Calculated properties

TiCu2Al [P4/mmm]
functional: WC
net magnetization: 0.18 μB per atom

FeCl2 (iron dichloride), isolated sheet, parallel bilayer, Cl-on-Fe stacking
functional: DFT (LDA)
net magnetization: 1.33 μB per atom

MoPt2Co [Cmcm]
functional: DFT-r2SCAN
net magnetization: 0.45 μB per atom

Sc2Ru3Co [R-3m]
functional: BEEF-vdW
net magnetization: 0.11 μB per atom

U2AsPS2 [P4/nmm], 2 + 2 superlattice
functional: DFT-HSE06
net magnetization: 0.79 μB per atom

TaFe4Zn [F-43m]
functional: DFT-r2SCAN
net magnetization: 1.20 μB per atom

CdNiSn2N4 [I-4], SL with (m, n) = (1, 1)
functional: BEEF-vdW
net magnetization: 0.25 μB per atom

CrTi2HfN4 [Cm]
functional: DFT-HSE06
remark: doubtful
net magnetization: 0.12 μB per atom

Mn2SSe2, isolated sheet, two monolayers stacked with a 180° twist, selenium above sulfur
functional: HSE12s
net magnetization: 1.60 μB per atom

Lu2NbVCo8 [P-4m2], 1 + 1 superlattice
functional: DFT-PBEsol
remark: doubtful
net magnetization: 0.14 μB per atom

Ba2FeRuO6 [Fm-3m]
functional: DFT (LDA)
net magnetization: 0.60 μB per atom

MoPt3 [Pm-3m]
functional: PBEsol+SOC
net magnetization: 0.38 μB per atom

Ba2CrWNi2As4 [C222], SL with (m, n) = (2, 2)
functional: DFT-r2SCAN
net magnetization: 0.29 μB per atom

TaTiCo6 [P4/nmm], SL with (m, n) = (2, 2)
functional: DFT-PBEsol
remark: doubtful
net magnetization: 0.48 μB per atom

GdAl2 [P6/mmm]
functional: DFT-r2SCAN
net magnetization: 2.43 μB per atom
observed: GdAl2 (MgCu2 type (C15), Fd-3m): saturation moment per atom = 2.3 μB (0 K)

FePtMn2Co2Ni2 [Amm2], SL with (m, n) = (1, 1)
functional: DFT-PBEsol
net magnetization: 1.26 μB per atom